Calculated properties

formula & case & functional & remark & result \\
\hline
a-In$_{2}$O$_{3}$ & O atom (bonded to 4 In; 3.40 Å from the defect) at an O vacancy (charge +2; the missing O was bonded to 4 In; nearest metals In at 2.5 Å, In at 2.5 Å, In at 2.5 Å, In at 2.7 Å and In at 3.5 Å) & DFT-r2SCAN & such values missed their lab check; a learned potential made the glass & ¹⁷O C_Q -0.78 MHz; EFG tensor asymmetry 0.72 \\
amorphous InGaZnO4 (cooled at 270 K/ps) & O atom (neighbours Ga at 1.84 Å (which has 4 O), Zn at 1.97 Å (4 O), In at 2.08 Å (6 O)), defect-free, quenched sample 6, 1 eV broadening, energy scale calibrated to ZnO's measured peak & r2SCAN with a full core hole & such values missed their lab check; a learned potential made the glass & oxygen K-edge photoabsorption onset (defined by σ reaching 0.25 Mb) 531.77 eV; center of mass of the O K-edge XAS spectrum between 528 and 548 eV 538.95 eV; 1st peak energy in O K-XANES (of 3 peaks) 533.8 eV; O K-edge NEXAFS peak energy (2nd peak out of 3) 538.1 eV; oxygen K-edge NEXAFS peak position (3rd peak out of 3) 544.4 eV \\
reaction NiCp(NO)* → Ni(cyclo[CCHCHCHCH])(NO)* + H* on Si-terminated NiSi2(111) precovered with 7.8 H per nm² & periodic surface cell of 1.15 square nanometres & r2SCAN+rVV10//rev-vdW-DF2 & the same calculation in rev-vdW-DF2 missed its lab check on clean surfaces' barriers; the layer rearranges into a higher form than its reference, and a lower one may exist; the surface itself rearranges & forward activation barrier from the adsorbed reactant 1.67 eV \\
adsorbed Mo monomer on Al(111) stretched biaxially by 1.5% & - & r2SCAN+rVV10 & this method missed its lab check on metal adatoms; functionals disagree on its spin & adatom binding energy relative to the free atom (negative = bound) -2.634 eV \\